{"formula": "Fe", "sg": "Im-3m", "case": "cleavage through a sheet of Si on Fe sites in the (100) plane, 3.22 Si per nm² or 1 per 4 primitive cells of the plane, neutral cell, cut between atomic planes 1.39 Å apart", "xc": "r2SCAN on rescaled PBEsol geometries", "remark": "the same calculation in PBEsol missed its lab check", "change in relaxed cleavage energy per silicon atom (energy of segregation from the crystal to the cleaved surface, negative means embrittlement) [eV]": -0.18, "relative change in relaxed cleavage energy compared with the pristine crystal [%]": -1.9}